{"compound": "AgAu2In", "space_group": "#123", "method": "SevenNet-0 (machine-learned potential)", "remark": "doubtful: the cell and its end members may not have kept one structure", "ΔH_mix relative to Ag3In (Pm-3m) and Au3In (Pm-3m) [meV/atom]": -37.15}